Computed values

Formula  Space group  Functional  Double refraction at 1064 nm (if that is longer than the direct-gap wavelength)  Refractive index at 1064 nm (for photon energies below the direct gap)
NaBaSb  P-62m  r2SCAN+rVV10 with independent particles and G0W0's gap, at 1064 nm  0.039  2.90